Calculated properties

Crystal, Symmetry, Theory, Formation energy per atom [eV/atom]
Li2RhIn intermetallic, F-43m, r²SCAN, -0.41
Mn4As2Te, R-3m, HSE, -0.55
tantalum osmium beryllium silicide (Ta3Os3BeSi2), P-62m, r²SCAN, -0.52
CoSBr, F-43m, r²SCAN+rVV10, -0.50